We ran Boltzmann equation in PET-MAD, on a structure that the potential relaxed and DFT didn't on CuPd3O4 [Pnnm] (temperature: 300) and found that its ratio of coherences' conductivity κC to total lattice thermal conductivity at 300 K (Boltzmann equation, machine-learned force field) is 0.86 %, its relative contribution of four-phonon processes to the scattering of heat-carrying modes at 300 K, from the Boltzmann transport equation with a machine-learned potential is 7.7 %, its Λ at κ_cum/κL = 0.5 (MLP-based phonon BTE, 300 K) is 106.1 nm, its lattice thermal conductivity κa at 300 K (Boltzmann transport, ML potential) is 32.52 W m-1 K-1, its MLIP-based phonon thermal conductivity in the b direction at 300 K from Boltzmann transport theory is 34.39 W m-1 K-1 and its lattice thermal conductivity along the c axis at 300 K (BTE, MLIP) is 38.34 W m-1 K-1.
We ran r²SCAN on the (311) surface of CdCr2Te4 [#227] and found that its surface formation energy is 0.53 J m-2.